Computed values

With optB88-vdW//rev-vdW-DF2, we obtain for the reaction Ir(EtCp)(CO)2* → Ir(cyclo[C(CHCH3)CHCHCHCH])(CO)2* + H* on Ir(111) precovered with 5.6 NH per nm² (1.61 nm² cell) (remark: the same calculation in rev-vdW-DF2 missed its lab check on clean surfaces' barriers; the layer rearranges into a higher form than its reference, and a lower one may exist; an adsorbate's ring lies on the surface, and has nearly left its metal; the layer has a lower arrangement that the search missed; the search may have missed a lower arrangement of the layer) a transition-state energy relative to the adsorbed reactant of 0.74 eV. Calculations on the protonolysis reaction RhCl3 + HN(CH3)2 → Rh(N(CH3)2)Cl2 + HCl in the gas phase with CCSD(T)//ωB97X-D3(BJ) (remark: the same calculation in ωB97M-V missed its lab check on transition metals' reaction enthalpies; a ground state's spin is unsure) yield a ΔrH(298 K) of -23.7 kJ/mol. With PBEsol on HSE06 geometries, we obtain for C on O's site next to C on O's site in HfZrO4 (Pc) (polar orthorhombic phase, Hf and Zr in alternate (001) planes, charge -1, spin 1/2, on the O site with 2 Hf and 2 Zr at a mean 2.19 Å and the O site with 2 Hf and 2 Zr at a mean 2.19 Å, about C1 symmetry, nucleus: Hf with 6 O at 2.04 to 2.42 Å and 1 C at 2.56 Å, 2.56 Å from the atom with the most spin) (remark: this charge is never the stable one) a ∫(ρ↑ − ρ↓) dV over the atom's Voronoi cell of 0.054 electrons. Calculations on molybdenum interfacial diffusion at the coincidence-lattice interface of Ir(111) against O-terminated SiO2 α-quartz (0001) (matched at 13:4 surface cells, rotated by 13.9°, SiO2 strained by -0.4% and -0.4%) with GGA-PBEsol (remark: the same calculation in r2SCAN missed its lab check; an idealized interface) yield an energy barrier for migration along [-101] of the pair formed by Mo on an Ir site and an Ir vacancy of 3.06 eV and an energy barrier for migration along [1-21] of the pair formed by Mo on an Ir site and an Ir vacancy of 3.06 eV. Calculations on a surface Zn atom (bonded to 4 O, and to F of the adsorbate; 1.0 Å below the adsorbate-free surface's top heavy atom) beside reacted NF3 (split into NO (with O from the slab, on O) and 3 × F (on Zn)) on hydroxylated wurtzite ZnO(0001) (5.6 bridging OH/nm²) (coverage 0.92 per nm²) with HSE06 ΔSCF on r²SCAN+rVV10 geometries (remark: its lab check passed, but had no case like this; the slab has an unscreened polarization field; the slab's own field lowers the top's lines by roughly 0.2 eV against the substrate's; other products may be lower) yield a Zn 2p3/2 BE shift from the substrate signal of 0.05 eV. With ωB97M-V/SMD//B3LYP-D4, we obtain for the aqueous cleavage of the W-N bond of WO2(OH)-NHWO2OH (a cluster model of the oxidised surface of a nitride of W) by HF with H3O⁺ (3 further explicit waters, etchant at 1 mol/L, its parts already together, a path on which the metal first binds the new group) (remark: this method missed its lab check; includes the metal's uptake of water; the metal may hold too few waters; forms with a further bridge, which can be much lower, were left out) an electronic energy of the reactant complex relative to the isolated reactants of -133.4 kJ/mol, a ΔEel(separated reactants → TS1, W–F formation + H transfer) of -116.8 kJ/mol, a ΔEel of the intermediate vs. separated reactants (scissile bond intact, new non-aqua ligand on the metal) of -176.1 kJ/mol, an Eel(TS2, W–N cleavage) − Eel(separated reactants) of -142.6 kJ/mol and an electronic energy of the post-reaction complex with respect to the separated reactants of -237.0 kJ/mol. With r²SCAN+rVV10, we obtain for the ligand transfer F* + SiCl4 → Cl* + SiFCl3, which hands Cl to a top Mg atom (originally bonded to 5 F) on MgF2(110) (1.58 nm² cell) (remark: not checked against measurements; the ligand ends on another atom) a reaction energy from the deepest bound state found to the separated products of 0.94 eV. With HSE06 on r²SCAN geometries, we obtain for an O atom (bonded to 2 In and 2 Zn; 3.15 Å from the defect) at interstitial H (charge +1; as a hydroxyl; nearest metals Zn at 2.4 Å, In at 2.6 Å, Zn at 2.7 Å, In at 2.7 Å and In at 2.8 Å) in amorphous indium-zinc oxide (5:1 In:Zn) (remark: such values missed their lab check; a learned potential made the glass; the sign means little, as η is near 1) a ¹⁷O QCC (C_Q) of 2.79 MHz. Calculations on Sc_Hf in polar orthorhombic HfO2 (No. 29) (charge 0, spin 1/2, about C1 symmetry, nucleus: O with 1 Sc at 2.16 Å and 2 Hf at 2.24 to 2.25 Å, with the most spin) with DD-PBE0 on HSE06 geometries (remark: a lower, rearranged state exists; the electron may be partly the host's own) yield a ¹⁷O A_iso of -43.8 MHz, an anisotropic part b of the ¹⁷O hyperfine interaction (A∥ = a_iso + 2b) of -120 MHz, a ¹⁷O quadrupole coupling constant of -13.6 MHz and a ∫(ρ↑ − ρ↓) dV over the atom's Voronoi cell of 0.799 electrons. With r²SCAN, we obtain for H_i-P_Si in quartz (O2Si) (No. 154) (net spin 1 μB at charge +1 and 0 μB at charge 0, in a metastable form at charge 0) (remark: it has rearranged away from the named sites; one charge is never the lowest (negative U)) a ΔQ in the one-dimensional configuration coordinate diagram (+1/0) of 2.98 amu^½ Å and a maximum ionic displacement between the +1 and 0 charge states of 0.72 angstrom. Calculations on non-polar orthorhombic (Pbcn) HfO2 with Al on 3.12% of the cation sites, Y on 3.12% of the cation sites and compensating vacancies on 1.56% of the O sites (stress-free, one quasi-random Hf30AlYO63 cell) with GGA-PBEsol (remark: not checked against measurements) yield a pseudocubic lattice parameter, shortest axis of 4.943 angstrom, an intermediate axis length of the pseudocubic unit cell of 5.179 angstrom and a largest pseudocubic lattice parameter of 5.643 angstrom. With GGA-PBEsol, we obtain for the band of the torsion of OH bonded to Si (mixed with the motion of the slab's own bonds; 5 modes per cell) at the reacting site before the step O-H* + HfCl4 → O-HfCl3* + HCl on Si(111), with one OH on each top Si atom (1.2 nm² cell) (remark: not checked against measurements; an idealized termination; less sure, as it couples to atoms that were held; rough, from few k-points) an IR band intensity per simulation cell (sum over both field directions parallel to the surface) of 8.0 km/mol. With rev-vdW-DF2, we obtain for the reaction Cu(dmap)2* → Cu(dmap)* + dmap* on Al-terminated θ-CuAl2(001) precovered with 2.7 C2H5 per nm² (1.83 nm² cell, dmap: 1-dimethylamino-2-propoxide) (remark: the saddle has no imaginary mode on a rigid slab; the surface itself rearranges) a Cu-O separation at the saddle point for the dissociating bond of 2.71 angstrom, a total net Bader charge of the adsorbed species in the TS geometry of -2.41 e and a ZPE correction to Ea,fwd of 0.00 eV. With PBEsol on HSE06 geometries, we obtain for Te on O's site in bixbyite In2O3 (Ia-3) (charge +1, spin 1/2, about C1 symmetry, nucleus: In with 6 O at 2.13 to 2.22 Å, 5.51 Å from the atom with the most spin) (remark: this charge is never the stable one) an e²Qq/h of ¹¹⁵In of -105 MHz and a ∫(ρ↑ − ρ↓) dV over the atom's Voronoi cell of 0.005 electrons. Calculations on Be on B's site next to a vacancy of N in h-BN (P63/mmc) (at the measured lattice, charge -2, atom: B with 2 N at 1.51 to 1.58 Å, 1 B at 1.92 Å and 1 Be at 2.10 Å, 1.2 Å from the defect) with r²SCAN ΔSCF (remark: such values missed their lab check, which had only other elements) yield a B 1s core-level shift relative to the perfect crystal of -3.50 eV, a B 1s initial-state CLS vs. defect-free bulk of -2.00 eV and a core-hole screening component of the boron 1s XPS chemical shift vs. the defect-free crystal of -1.50 eV. With r²SCAN on HSE06 geometries, we obtain for Hf_Ga in AsGa (charge 0, spin 1/2, about D2 symmetry) (remark: another electronic state than HSE06's) an integrated spin density summed over all As sites of 0.20 electrons, an integrated spin density summed over all Ga sites of 0.19 electrons and an integrated spin density summed over all Hf sites of 0.60 electrons. Calculations on an O atom (bonded to 3 In at 2.07 to 2.16 Å) in amorphous indium-zinc oxide (2:1 In:Zn) (defect-free, quenched sample 7) with LAK on r²SCAN geometries (remark: such values missed their lab check; a learned potential made the glass) yield a ¹⁷O QCC (C_Q) of 3.17 MHz. With PBEsol ΔSCF on r²SCAN geometries, we obtain for Si_C-B_C in 4H-CSi (4H polytype, charge -1, on the C site with 4 Si at 1.89 Å, atom: B with 4 Si at 1.89 to 1.91 Å, part of the defect) (remark: such values missed their lab check, which had only other elements) a B 1s core-level binding energy shift relative to substitutional B on the Si site in charge state -1 of -3.61 eV. Calculations on the reaction Ti(N(CH3)2)3(Cp)* → Ti(CH3NCH2)(N(CH3)2)2(Cp)* + H* on Si-terminated C54-TiSi2(111) precovered with 8.8 Si per nm² (1.82 nm² cell) with rev-vdW-DF2 (remark: this method missed its lab check on clean surfaces' barriers; the barrier may be too high, as the path starts above the reactants' lowest state; the search may have missed a lower arrangement of the layer) yield a transition-state energy relative to the adsorbed reactant of 1.04 eV, a transition-state energy referenced to the vapor-phase reactant of -0.43 eV and an ETS(covered) − ETS(clean), both relative to the gas phase of -0.30 eV. Calculations on zinc- and hafnium-codoped wurtzite AlN, with 16.7% and 16.7% of cation sites occupied, respectively ((0001) film at -1% biaxial strain, one quasi-random Al32Zn8Hf8N48 cell, uniform polarization reversal through the layered hexagonal structure) with r²SCAN (remark: the same calculation in r2SCAN+rVV10 missed its lab check; real films switch at far lower fields) yield an intrinsic coercive field from max. dE/dP along the path, forward switching of 32.2 MV/cm and an Ec (intrinsic, max. path slope, backward) of 32.3 MV/cm. With PBEsol ΔSCF on r²SCAN+rVV10 geometries, we obtain for a surface As atom (bonded to 3 In, and to Al of the adsorbate; 0.2 Å below the adsorbate-free surface's top heavy atom; one of 2 alike) beside the adsorbed product of the step AlMe3 → AlMe2* + Me* on bare InAs(110) surface (coverage 0.64 per nm²) (remark: its lab check passed, but had no case like this; its calibration, in a metal, may not carry over; the product may have lower forms) a BE(As 3d5/2) relative to E_vac of the surface prior to adsorption (single-line experimental calibration) of 45.42 eV. Calculations on polar orthorhombic (Pca21) Hf0.5Zr0.5O2 with Sc on 12.5% of the cation sites and compensating vacancies on 3.12% of the O sites ((111) film at -2% biaxial strain, one quasi-random Hf14Zr14Sc4O62 cell, uniform polarization reversal through the tetragonal structure) with r²SCAN (remark: not checked against measurements; the polar phase is strongly distorted) yield a ferroelectric switching energy barrier of 19.0 meV per formula unit, an energy difference between the reversed and initial states at fixed dopant positions of 10.8 meV per formula unit and a half of the polarisation reversal 2P_s along the c-axis of 40.4 μC/cm². Calculations on the band of the symmetric N-H stretch of weakly hydrogen-bonded NH2 bonded to Si (4 modes per cell) at the reacting site before the step N-H* + HfCl4 → N-HfCl3* + HCl on β-Si3N4(0001) with 6.0 NH2 and 6.0 NH per nm² (1.5 nm² cell) with GGA-PBEsol (remark: not checked against measurements; rough, from few k-points) yield an IR band intensity per simulation cell (sum over both field directions parallel to the surface) of 950 km/mol. Calculations on the homogeneous gas-phase step Sc(N(CH3)2)3 + NH2 ⟶ NH3 + Sc(CH3NCH2)(N(CH3)2)2 with r²SCAN-D4//ωB97X-D3(BJ) (remark: the same calculation in ωB97M-V missed its lab check on activation energies; the saddle lies below the separated products) yield an activation enthalpy at 298 K relative to the separated reactants on the doublet surface of -143.2 kJ/mol. Calculations on the band of the In-O stretch of OH bonded to Ga and In (mixed with the Ga-O stretch of OH bonded to Ga and In; one mode per cell) at the reacting site after the step O-H* + AlMe3 → O-AlMe2* + CH4 on OH-terminated amorphous InGaZnO4 (6.9 OH nm⁻²) (1.2 nm² cell) with r²SCAN+rVV10 (remark: such values missed their lab check in r2SCAN+rVV10; one small patch, and a learned potential made the glass; the product may have lower forms; less sure, as it couples to atoms that were held) yield a band position (harmonic approximation) of 464 cm^-1 and a harmonic frequency with H replaced by D of 416 cm^-1. Calculations on polar orthorhombic (Pca21) ZrO2 with Mg on 6.25% of the cation sites and W on 6.25% of the cation sites (stress-free, one quasi-random Zr28Mg2W2O64 cell, uniform polarization reversal with the polar and spacer layers swapping roles) with GGA-PBEsol (remark: not checked against measurements; another path to the same state is lower) yield a ferroelectric switching energy barrier of 73.4 meV per formula unit. With PBEsol ΔSCF on r²SCAN+rVV10 geometries, we obtain for a surface Al atom (bonded to 3 O, and to Cl of the adsorbate; 0.3 Å below the adsorbate-free surface's top heavy atom) beside intact adsorbed SiH2Cl2 on bare amorphous Al2O3 (coverage 0.90 per nm²) (remark: its lab check passed, but had no case like this; one small patch, and a learned potential made the glass; its calibration, in a metal, may not carry over; at best metastable, as a reacted form is lower) a BE(Al 2p3/2) relative to E_vac of the surface prior to adsorption (single-line experimental calibration) of 79.50 eV. Calculations on Sc on Mg's site next to Sc on Mg's site in MgO (Fm-3m) (in its lowest form at each charge) with HSE (remark: the supercell may bias an open shell's anisotropy; not checked against measurements) yield a minimum eigenvalue of the elastic dipole tensor P(q = +1), electron chemical potential at the VBM (positive for a defect that expands the host) of 7.9 eV, an intermediate principal value of the elastic dipole tensor (positive = expansive) for charge state +1, Fermi level at the VBM of 9.2 eV and an elastic dipole tensor, max. principal value (q = +1, EF at VBM, > 0 for expansion) of 12.7 eV. With ωB97X-D3(BJ), we obtain for the gas-phase conversion of WO2Cl2 to WO2(SiHCl2)Cl via silylation by SiH2Cl2 with release of HCl a W-Si bond length in the first product (bond formed by the reaction) of 2.54 angstrom, a W–Si Mayer bond order in the first product (new bond) of 0.86, a first product's Hirshfeld charge on tungsten of 0.67 e, a newly formed H–Cl bond distance in product 2 of 1.28 angstrom and a Mayer bond index for the H-Cl bond formed in the second product of 0.99. Calculations on the exchange reaction RhCl(CO)2(g) + BBr3(g) → RhBr(CO)2(g) + BBr2Cl(g) with ωB97X-D3(BJ) yield a R_Rh–Cl (reacting bond in reactant 1) of 2.24 angstrom, a first-reactant Mayer bond order for the Rh–Cl bond that undergoes reaction of 0.84, a first reactant's Hirshfeld charge on rhodium of 0.27 e, a length of the reacting B–Br bond in the second reactant of 1.89 angstrom, a Mayer bond order of the reacting B-Br bond in the second reactant of 1.38 and a Hirshfeld charge on B in the second reactant of 0.09 e. With ωB97X-D3(BJ), we obtain for the vapor-phase addition of HI to the niobium complex Nb((CH3)3CN)(N(CH3)2)3 to form Nb((CH3)3CNH)(N(CH3)2)3I a first reactant's Hirshfeld charge on niobium of 0.78 e, a length of the reacting H–I bond in the second reactant of 1.61 angstrom and a Mayer bond order of the reacting H-I bond in the second reactant of 0.99. With HSE06 ΔSCF on r²SCAN geometries, we obtain for a Zn atom (neighbours O at 1.91, 1.92, 1.99 and 2.13 Å; nearest metal Zn at 2.77 Å; 3.87 Å from the defect) at an O vacancy (charge +2; the missing O was bonded to 3 Ga; nearest metals Ga at 1.8 Å, Ga at 2.2 Å, Ga at 2.5 Å, Zn at 2.9 Å and Zn at 3.8 Å) in amorphous gallium-zinc oxide (1:1 Ga:Zn) (remark: not checked against measurements; a learned potential made the glass; includes a lasting rearrangement of the glass; without the cell's charged background, about 0.2 eV higher per unit of positive charge) an EB(Zn 2p) − ⟨EB(Zn 2p, defect-free film)⟩ of 0.30 eV.